Calculated properties

ordered W0.5Mo0.5Se2 (P-6m2), +1.5% biaxial strain in the (0001) plane, other dimensions held by PET-OMat-S+D3(BJ) (machine-learned potential) -> E(ε) − E(0) 6.167 meV atom⁻¹, average of the two in-plane principal stresses (tension taken as positive) 3.211 GPa
Al2In4N5P (Cm), +3.6% biaxial strain in the (001) plane by PET-OMAD-S (machine-learned potential) -> E(ε) − E(0) 27.55 meV atom⁻¹, average of the two in-plane principal stresses (tension taken as positive) 7.838 GPa
ordered In0.5Sc0.5N (P3m1), +2% uniaxial strain along [1-100] by rev-vdW-DF2 -> E(ε) − E(0) 2.556 meV atom⁻¹, uniaxial stress (+ tensile, − compressive) 2.711 GPa
ordered Hf0.75Zr0.25O2 (Amm2), +3.6% shear strain between [010] and [100] by MACE-MPA-0 (machine-learned potential) -> E(ε) − E(0) 8.103 meV atom⁻¹, shear stress component 6.313 GPa
Ti2CaSrO6 (I-42m), +3% shear strain between [100] and [001] by rigid-ion Morse (force field) -> E(ε) − E(0) 3.844 meV atom⁻¹, shear stress component 3.614 GPa
ordered In0.6Al0.4As (R3m), -1% biaxial strain in the (0001) plane by PBEsol -> E(ε) − E(0) 2.149 meV atom⁻¹, average of the two in-plane principal stresses (tension taken as positive) -1.336 GPa
21R-SiC (R3m), +1% uniaxial strain along [0001] by MEAM (force field) -> E(ε) − E(0) 1.485 meV atom⁻¹, uniaxial stress (+ tensile, − compressive) 4.576 GPa
B20 manganese monosilicide (P2_13), +0.5% biaxial strain in the (001) plane by MACE-MPA-0 (machine-learned potential) -> E(ε) − E(0) 0.697 meV atom⁻¹, average of the two in-plane principal stresses (tension taken as positive) 1.882 GPa